First-principles data

* triclinic Cd6SSe4Te [P1], substitutional indium impurity at the cadmium site (InCd) (next to 1 S, 2 Se and 1 Te), on 1 of 18 sublattice sites: TASK calculated widest gap near the Fermi level 1.752 eV, calculated gap between filled and empty levels 0.000 eV
* Sc2PbZrO6 [Pmn21], neutral Zr vacancy, 40-atom cell: DFT-HSE06 calculated widest gap near the Fermi level 2.138 eV, calculated gap between filled and empty levels 2.138 eV
* orthorhombic ZnHg3S2Se2 [Cmm2], neutral missing zinc atom (VZn), 32-atom supercell: DFT-HSE06 calculated widest gap near the Fermi level 0.816 eV, calculated gap between filled and empty levels 0.000 eV
* tetragonal Ga2S2Te [I41md], substitutional sodium impurity at the gallium site (NaGa), on 1 of 16 sublattice sites: r²SCAN0 calculated widest gap near the Fermi level 2.668 eV, calculated gap between filled and empty levels 2.668 eV